Simulation summary

crystal; symmetry; case; theory; remark; result
BaCaMgMoO6; F-43m, cubic; -; DFT-LDA; -; hole mass (harmonic mean over directions) 1.322 m_e
Cd3S3TeZn; Pm, monoclinic; -; DFT (PBEsol); -; hole mass (harmonic mean over directions) 0.256 m_e
F6K2LiRh; Fm-3m, cubic; -; r2SCAN meta-GGA; doubtful; hole mass (harmonic mean over directions) 4.965 m_e
AgIn2NaS6Zn2; Pm, monoclinic; -; DFT (PBEsol); -; "hole mass (harmonic mean over directions) 0.482 m_e; shear modulus (Hill average) 17.45 GPa; Young's modulus (Hill average) 47.52 GPa; highest zone-centre vibration of the computed cell 362.5 cm⁻¹; Poisson's ratio (Hill average) 0.362; longitudinal speed of sound in a polycrystal 4.422 km/s"
C3CdHg2N6; C2/m, monoclinic; -; DFT (PBEsol); doubtful; hole mass (harmonic mean over directions) 0.720 m_e
MgPb3S2Se2; R-3m; -; r2SCAN meta-GGA; -; hole mass (harmonic mean over directions) 0.214 m_e
NiC4N2H8O4; C2/m, monoclinic; -; HSEsol; -; "hole mass (harmonic mean over directions) 1.286 m_e; largest spin moment on one atom 1.726 μB"
Cu2S3SeSiZn; Cm, monoclinic; -; r2SCAN meta-GGA; -; hole mass (harmonic mean over directions) 0.585 m_e
GaIn7S3Se5; Pm, monoclinic; nanosheet, 2-layer-thick film; rVV10; -; hole mass (harmonic mean over directions) 2.325 m_e
PbGeSn2Se3Te; Amm2; -; r2SCAN meta-GGA; -; hole mass (harmonic mean over directions) 0.214 m_e
AsK2Li4Sb; Pmm2, orthorhombic; -; TASK; doubtful; hole mass (harmonic mean over directions) 0.525 m_e
BeP2Si; Pmn2_1, orthorhombic; -; rSCAN; -; hole mass (harmonic mean over directions) 0.469 m_e
Pd2Ge2S4TeSe; Cm; -; rev-vdW-DF2; -; "hole mass (harmonic mean over directions) 0.949 m_e; energy of mixing from PdGeS2Se and PdGeS2Te in the C2/m structure 2.243 meV/atom"
AlGa3O12Y4; P-1, triclinic; -; r2SCAN meta-GGA; doubtful; hole mass (harmonic mean over directions) 3.090 m_e
AsO8PSc2; Amm2, orthorhombic; -; r2SCAN meta-GGA; doubtful; hole mass (harmonic mean over directions) 3.706 m_e
Mo2S6W; Cm, monoclinic; -; r2SCAN+D3(BJ); -; hole mass (harmonic mean over directions) 0.788 m_e
Cu3Na3P2S6Se2; P1, triclinic; -; r2SCAN meta-GGA; doubtful; hole mass (harmonic mean over directions) 1.121 m_e
AsNa2Pb4Rb2Sb3; Cm, monoclinic; -; r2SCAN meta-GGA; -; "hole mass (harmonic mean over directions) 0.394 m_e; shear modulus (Hill average) 11.74 GPa; Young's modulus (Hill average) 29.82 GPa; highest zone-centre vibration of the computed cell 165.2 cm⁻¹; energy of mixing from RbNaPb2As2 and RbNaPb2Sb2 in the P3m1 structure 3.816 meV/atom; Poisson's ratio (Hill average) 0.270"
Cd2Cs3RbSn2Te8; P222, orthorhombic; -; DFT-LDA; -; hole mass (harmonic mean over directions) 0.534 m_e
CuMoO8WY; P1, triclinic; -; r2SCAN meta-GGA; -; "hole mass (harmonic mean over directions) 2.865 m_e; median energy of the optical transitions 5.386 eV; energy of mixing from YCuW2O8 and YCuMo2O8 in the P-1 structure -1.525 meV/atom"
Al2Ga2NP3; Cm, monoclinic; -; DFT (PBEsol); doubtful: the gap is so narrow that the bands may be inverted; hole mass (harmonic mean over directions) 0.265 m_e
Bi2Ni4Sb2Zr3; I-42m, tetragonal; -; DFT (PBEsol); -; hole mass (harmonic mean over directions) 0.555 m_e
Ag2CdGeS2Te2; C2, monoclinic; -; mTASK; doubtful; hole mass (harmonic mean over directions) 0.918 m_e
BaO4Pb2Sr; Cmmm, orthorhombic; -; DFT (PBEsol); doubtful; hole mass (harmonic mean over directions) 0.120 m_e
Ge2HfO8Sn; Imm2, orthorhombic; -; r2SCAN meta-GGA; -; hole mass (harmonic mean over directions) 1.590 m_e
ClHgTe; P-1, triclinic; -; DFT-LDA; -; hole mass (harmonic mean over directions) 0.289 m_e
BiGeSbTe4; C2/m, monoclinic; nanosheet, 1L; DFT-LDA; doubtful; hole mass (harmonic mean over directions) 0.475 m_e
Fr2H2Pt; I4/mmm, tetragonal; -; HISS; doubtful; hole mass (harmonic mean over directions) 2.522 m_e
HgMgS4Se4Zn6; Fmm2, orthorhombic; -; HSE06 hybrid DFT; -; "hole mass (harmonic mean over directions) 0.400 m_e; energy of mixing from HgZn3S2Se2 and MgZn3S2Se2 in the Pmm2 structure -1.293 meV/atom"
La2N2O3Sc2; Cm, monoclinic; -; r2SCAN meta-GGA; doubtful; hole mass (harmonic mean over directions) 1.744 m_e
Na2SSe3SnZn; Cm, monoclinic; -; HSE06 hybrid DFT; doubtful; hole mass (harmonic mean over directions) 0.908 m_e
HgPoSe2; C2/m, monoclinic; -; revTPSS; -; hole mass (harmonic mean over directions) 0.468 m_e